Task: estimate the r2SCAN shifted to the HSE06 gap result for hexagonal K₃YSi₂O₇ (No. 194).
Answer: absorption threshold for vertical transitions at α = 1 μm⁻¹ 6.52 eV, calculated absorption edge offset above E_g 1.34 eV, absorption threshold for vertical transitions at α = 10 μm⁻¹ 7.65 eV, direct-transition absorption coefficient α(589 nm) 0.00 per μm and theoretical maximum power conversion efficiency of a 0.5 μm thick solar cell from direct absorption 0.0 %

Q: What does r2SCAN+rVV10 give for trigonal GeSiSe₃ (No. 162)?
A: The EFG tensor eigenvalue V_zz for Se is 17.2 ×10²¹ V/m² and the (V_xx − V_yy)/V_zz at the Se site is 0.45.

Q: What does r²SCAN give for MnRhAs2 (P-3m1)?
A: The formation enthalpy is -0.5 eV/atom.

Task: estimate the r²SCAN result for orthorhombic V₂Si (No. 62).
Answer: ⟨q_Bader⟩(V) 0.73 e and ⟨q_Bader⟩(Si) -1.46 e

Q: What does HSE give for triclinic CaMn₄O₈ (No. 2)?
A: The highest Mn on-site moment magnitude within atom-centered spheres is 3.29 μB.

Q: What does r²SCAN give for monoclinic CaLa₂RuO₆ (No. 14)?
A: The net magnetic moment μ is 0.2 μB/atom.

Task: estimate the HSE result for HfRuIrAl (F-43m).
Answer: calculated direct band gap 0.64 eV, bandgap calculated with spin–orbit coupling (SOC) 0.49 eV and calculated direct gap E_g,dir with spin-orbit coupling included 0.54 eV

Task: estimate the r²SCAN result for trigonal HfVCAs (No. 164).
Answer: formation enthalpy -0.8 eV/atom